DFT results

## Ta-Al compound TaAl (P63/mmc), (10-10) face, 12.6 Å thick film
HISS results
density of states within about 0.2 eV of the Fermi level: 0.335 states/eV per atom

## potassium magnesium cadmium arsenide KMg2Cd2As3 (R-3m), (11-20) face, 6.6 Å thick film
HSE results
calculated band gap: 1.30 eV

## yttrium tantalum germanide YTaGe (P4/nmm), (100) face, 10.0 Å thick film
vdW-DF3-opt1 results
work function: 3.87 eV

## InSbSTe2 (Pm), sheet, layer count 1
r²SCAN+D3(BJ)-ATM+SOC results
remark: doubtful
ionization energy: 5.51 eV

## Y-Ir-Ga compound Y2IrGa3 (P63/mmc), (10-10) face, 4.7 Å thick film
GGA-PBEsol results
surface energy: 1.29 J/m2

## Ti-Ir-Rh-Al compound TiIrRhAl (Imm2)
HSE results
density of states within about 0.4 eV of the Fermi level: 0.210 states/eV per atom

## rhombohedral NiLaO3, Na atom occupying a La lattice site, site fraction 1/8
r²SCAN results
remark: doubtful
density of states within about 0.4 eV of the Fermi level: 0.156 states/eV per atom
net spin moment of the cell: 6 μB
largest spin moment on one atom: 0.867 μB

## Gd2Ge2O7 (P1), neutral missing Gd atom (site 2 of 4), 44 atoms per supercell
GGA-PBEsol results
remark: doubtful
net spin moment of the cell: 48 μB
largest spin moment on one atom: 6.885 μB

## La-Pd-Al compound LaPd5Al2 (I4/mmm)
HSEsol results
calculated band gap: 0.00 eV

## niobium sulfide Nb5S2 (I4/mmm), (110) face, 11.8 Å thick film
SCAN+rVV10 results
density of states within about 0.2 eV of the Fermi level: 0.766 states/eV per atom

## La-Ni-Cu compound LaNi6Cu6 (C2/m), Co atom occupying a Ni lattice site (12-fold site), site fraction 1/12
r²SCAN results
remark: doubtful
net spin moment of the cell: 2.734 μB

## Ag-Al compound Ag4Al3 (R3m), (11-20) face, 7.3 Å thick film
HSE results
remark: doubtful
density of states within about 0.2 eV of the Fermi level: 0.301 states/eV per atom